Co substitutional at the Se site of freestanding single-layer 2H-WSe2 by rev-vdW-DF2 (remark: a lower bound, as the guest's own compounds aren't counted; not checked against measurements) → formation energy E_f of the neutral defect in the W-rich limit, relative to hcp Co 3.06 eV, formation energy E_f of the neutral defect in the Se-rich limit, relative to hcp Co 3.80 eV
three-step thermal ALD of Ru (RuCp(CO)2CH3/NH3/H2) on the Ru(0001) surface, doses: 10 Pa for 2 s then 100 Pa for 10 s then 100 Pa for 10 s, with 5 s purges by a mean-field microkinetic model on r2SCAN+rVV10//rev-vdW-DF2 (worse than guessing on published processes) (remark: this model missed its lab check; the model has no sink for the precursor's carbon, so any that stays limits growth; no growth of Ru, with solid C favoured; that may be false, as this functional puts deposition too far uphill) → net Ru loading per cycle at T = 200 °C 0.00 atoms/nm², net Ru loading per cycle at T = 300 °C 0.00 atoms/nm²
m-hafnium oxide, Ir interstitial (Ir_i), net spin 1 μB at charge 0 and 0 μB at charge -1, in a metastable form at charge 0 by r2SCAN + one-dimensional multiphonon theory with HSE06 coupling (remark: one charge is never the lowest (negative U); the carrier changes its orbital on the way; the host also self-traps holes; from an extrapolated curve; other routes probably dominate; such values missed their lab check badly, and real capture can be far faster) → hole capture cross section by direct multiphonon emission at 300 K for the defect in charge state -1 4.1e-20 cm²
adsorbate-free Cu (111) facet, Cl atom (in C3H7Cl2Si; bonded to Si, and to Cu of the surface) of reacted Si(nPr)Cl3 (split into C3H7Cl2Si (on Cu) and Cl (on Cu)), coverage 1.14 per nm² by RPBE ΔSCF on r2SCAN+rVV10 geometries (remark: not checked against measurements; other products may be lower) → core-level Cl 2p3/2 binding-energy shift (relative to Cl bonded to Si in gaseous Si(nPr)Cl3, after adding the adsorbate-free surface's work function) -2.44 eV
a-In–Ga–Zn–O with cation ratio In:Ga:Zn = 4:2:3, Zn atom (bonded to 4 O at 1.89 to 2.09 Å), defect-free, quenched sample 1 by r2SCAN with semicore states (remark: such values missed their lab check; a learned potential made the glass) → C_Q(⁶⁷Zn) -26.3 MHz
α-cristobalite SiO2(101) with 4.9 Q³ silanols/nm², O atom (in a molecule with no bond to the surface; bonded to H and C; accepting an H bond from O, donating an H bond to O) of intact adsorbed acetylacetone (enol), coverage 0.61 per nm² by HSE06 ΔSCF on r2SCAN+rVV10 geometries (remark: its lab check passed, but had no case like this) → O 1s BE (vs. E_vac of the adsorbate-free surface, one-point calibration to experiment) 539.20 eV, O 1s chemical shift referenced to the substrate's own O 1s line 1.25 eV
an isolated pair of neutral Nb and Rh atoms, lowest electronic state found, classical scattering by the repulsive part of the potential, Rh striking Nb at rest, by laboratory energy by scalar-relativistic r2SCAN (remark: not checked against measurements) → Sn at 211 eV 466 eV Å², Sn at 632 eV 942 eV Å², Sn at 2108 eV 1850 eV Å², Sn at 6323 eV 2970 eV Å²
gaseous Cr(PF3)5 by PBE0-D3(BJ) → permanent electric dipole moment 1.57 D, orbital energy of the HOMO -7.64 eV, calculated HOMO–LUMO gap 4.03 eV, ZPVE 144.9 kJ/mol, standard absolute molar entropy, 298 K 712 J/(mol K), harmonic vibrational frequency of the most intense IR band 919 cm^-1
the gas-phase dissociation SiMe3(dmae) → SiMe2(dmae) + CH3, dmae: 2-dimethylaminoethoxo by r2SCAN-D4//ωB97X-D3(BJ) (remark: not checked against measurements) → bond dissociation energy D_0 3.59 eV
Sb-doped polar orthorhombic ZrO2 (Pca2₁) with Sb on 12.5% of cation sites and charge-compensating vacancies on 3.12% of O sites, stress-free, one quasi-random Zr28Sb4O62 cell, lowest unconstrained path found for polarization reversal in 32 formula units by HSE06 on r2SCAN+rVV10 geometries (remark: not checked against measurements; its saddle is one of uniform reversal) → barrier height for polarization switching 24.9 meV per formula unit
gas-phase ion-pair formation e⁻ + Cu(NEtMe) → Cu⁻ + NEtMe⁺ (rearranged) + e⁻ by ωB97M-V//ωB97X-D3(BJ) (remark: not checked against measurements) → thermochemical onset at 0 K 6.00 eV
InGaZnO4 in the amorphous state, Ga atom (bonded to 5 O; 3.02 Å from the defect) at an O vacancy holding two H (charge +2; as one H on metal and a hydroxyl; the missing O was bonded to 2 Ga and 1 Zn; nearest metals Ga at 1.8 Å, Ga at 1.9 Å, Zn at 2.5 Å, Zn at 3.9 Å and Ga at 3.9 Å) by LAK on r2SCAN geometries (remark: such values missed their lab check; a learned potential made the glass) → gallium-71 quadrupolar coupling C_Q 13.1 MHz
Ti adatom on a free-standing 1H-MoS2 monolayer with a single top-side S vacancy, biaxially stretched by 6% by rev-vdW-DF2 on r2SCAN+rVV10 geometries (remark: not checked against measurements; leaving the opening costs more) → through-layer migration barrier for an atom landing on the upper face, relative to its landing site 1.00 eV, activation energy for passing through the sheet from below, starting from the landing site 1.00 eV, through-sheet diffusion barrier from the deepest site 1.21 eV
In-Ga-O in the amorphous phase (In:Ga at. ratio 3:1), O atom (bonded to 4 In; 3.00 Å from the defect) at interstitial H (charge +1; as a hydroxyl; nearest metals In at 2.5 Å, In at 2.7 Å, In at 2.7 Å, Ga at 2.8 Å and Ga at 2.9 Å) by LAK on r2SCAN geometries (remark: such values missed their lab check; a learned potential made the glass; includes a lasting rearrangement of the glass; the sign means little, as η is near 1) → ¹⁷O quadrupole coupling constant (C_Q) 2.93 MHz
monoclinic arsenic telluride, Cr atom occupying an As lattice site (Cr_As), on the 4i site with 6 Te neighbours at a mean 2.87 Å by r2SCAN+rVV10 → QTAIM charge of the Cr atom with the defect in the 0 charge state 1.00 e
the gas-phase ligand exchange GaF3 + Al(CH3)2Cl → GaClF2 + Al(CH3)2F by ωB97X-D3(BJ) → newly formed Ga–Cl bond distance in product 1 2.09 Å, Mayer bond order (MBO) of the newly formed Ga–Cl bond in the first product 1.22, Hirshfeld partial charge on the Ga atom of the first product 0.72 e, r(Al–F) for the bond formed in the second product 1.67 Å, Mayer bond order of the new Al-F bond in the second product 1.06, q_Hirshfeld(Al) in product 2 0.65 e